DFT results

Crystal & Space group & Functional & Result \\
\hline
C18H17ClO2S & P-1 & r2SCAN+rVV10 & average C Bader charge 0.03 e; average H Bader charge 0.05 e; average O Bader charge -1.25 e; average S Bader charge 1.38 e; average Cl Bader charge -0.26 e \\
K2CaCl6 & C2/m & r2SCAN+rVV10 & me* at 12° from c 32 m_e \\
Zr3Ni2RhZn3 & P-62m & DFT-r2SCAN & density of states at the Fermi level 0.67 per eV per atom \\
Zr2Cr4Co3C3 & C2/c & DFT-r2SCAN & magnetic moment at the Zr site -0.12 Bohr magnetons \\
Fe5Pt4 & I4/mmm & DFT-r2SCAN & single-crystal elastic constant C11 345 GPa; single-crystal elastic constant C12 116 GPa; single-crystal elastic constant C13 168 GPa; single-crystal elastic constant C33 273 GPa; single-crystal elastic constant C44 81.0 GPa; single-crystal elastic constant C66 33.9 GPa \\
Ag3AuZn2 & C2/m & DFT-r2SCAN & volume-normalised absorption cross-section of a small spherical particle in water over 400–700 nm 25 μm²/μm³; volume-normalised absorption cross-section of a small spherical particle in water over 700–1350 nm 1.5 μm²/μm³ \\
Mg3AuZn & Imma & DFT-r2SCAN & worst-axis ρ0λ 21.6 ×10⁻¹⁶ Ω m² \\
SnVSe2 & R-3m & DFT-r2SCAN & calculated Eg^SOC 0.00 eV \\
Ag2ScTi2S6 & P-31m & DFT-r2SCAN & density ρ 4.26 g cm⁻³ \\
Mg2BiH & Pnma & r2SCAN shifted to the HSE06 gap & refractive index n along [100] at λ = 589 nm 5.38; b-axis refractive index at 589 nm 4.81; index of refraction along c at a wavelength of 589 nm 4.67 \\
Pd4CuAu4 & I4/mmm & DFT-r2SCAN & n(Pd 4d) per atom summed over filled states 9.4; occupied Pd 4d band centre relative to EF -2.13 eV; n(Cu 3d) per atom summed over filled states 9.8; occupied Cu 3d band centre relative to EF -2.00 eV; n(Au 5d) per atom summed over filled states 9.7; occupied Au 5d band centre relative to EF -4.15 eV \\
KCoOsP2 & I-4m2 & DFT-r2SCAN & E_f -0.57 eV atom⁻¹ \\
Sr4Hf3TiO12 & P-1 & DFT-r2SCAN & non-SOC r2SCAN band gap 3.19 eV \\
Ba2Ca3Bi4 & P2_1/c & r2SCAN+rVV10 & electron effective mass for density of states calculations 1.2 m_e; CB effective density of states at 300 K 3.2e+19 cm^-3; CB1–CB2 separation 0.08 eV; effective mass of a hole (m*h) 0.56 m_e; effective hole mass for density of states calculations 1.0 m_e; effective density of states at the valence band edge at 300 K 2.7e+19 cm^-3 \\
Li4V2OF7 & Cm & r2SCAN+U & average volume per atom 10.5 Å³/atom \\
CaEuH2Cl2 & P4mm & DFT-r2SCAN & electron mass m* in the basal (ab) plane 0.58 m_e; me* along c 1.2 m_e \\